First-principles data

Formula & Space group & Theory & Energy of mixing from ZnTiO3 and MgTiO3 in the R-3 structure [meV/atom] \\
\hline
MgZnTi2O6 & R3 & hybrid DFT (HSE06) & -2.016 \\